DFT results

Compound & Symmetry & System & Theory & Remark & γ$_{surf}$ [J/m²] \\
\hline
ilmenite-type MgSnO3 & R-3 & (0001) surface, 13.9 Å film & GGA-PBE & doubtful: it includes the strain energy of another functional's geometry & 0.98 \\
MgZnO2 & P4/mmm & (110) surface, 4.2 Å film & PBE+D4 & doubtful: it includes the strain energy of another functional's geometry & 0.96 \\
Ti$_{2}$SeS & Imm2 & (100)-oriented surface, 4.9 Å slab & rev-vdW-DF2 & doubtful: it includes the strain energy of another functional's geometry & 1.47 \\
rock-salt PbTe & Fm-3m & (110) surface, 13.6 Å film & revPBE & doubtful: it includes the strain energy of another functional's geometry & 0.15 \\